Formula, Case, Method, Remark, Result
pristine α-Al2O3(0001), "surface O atom (bonded to 5 Al; 2.2 Å below the adsorbate-free surface's top heavy atom; one of 2 alike) beside intact adsorbed AlEt3, adsorbate coverage of 0.73 per nm²", r²SCAN on r²SCAN+rVV10 geometries, "at best metastable, as a reacted form is lower", "Bader charge on O in the ground state -1.70 e; net Bader charge of the core-ionized oxygen atom, core-hole charge included -0.99 e"
bare Mo(110), "reaction Ru(EtCp)(NC4H4) → Ru(EtCp)* + NC4H4* (Ru(EtCp)(NC4H4) = (ethylcyclopentadienyl)(pyrrolyl)ruthenium), 1.12 nm² cell", r²SCAN+rVV10, this method missed its lab check on barriers; a higher saddle may lie on the way, transition-state energy referenced to the reactants at infinite separation -4.23 eV